First-principles data

STeZn2 [P3m1] (-3% (0001) biaxial strain) was studied in DFT (PBEsol), where its bulk modulus B equals 72 GPa.
Mo2NbTa [Fm-3m] was studied in PET-OMAD-S (machine-learned potential), where its longitudinal wave speed cL in a polycrystal equals 4.857 km s⁻¹, its isotropic aggregate VS equals 2.133 km s⁻¹ and its Debye temperature ΘD from the average sound velocity equals 282.8 K.
CaPb3 [Pm-3m] was studied in PET-OMAD-S (machine-learned potential) (remark: without LO-TO splitting), where its highest optical phonon frequency at Γ equals 145 cm^-1.
AsB2N [P-4m2] was studied in GFN1-xTB (tight binding), where its direction-averaged hole mass mh (harmonic mean) equals 0.344 m_0 and its ΔE_mix vs. F-43m BN and F-43m BAs equals 631.8 meV per atom.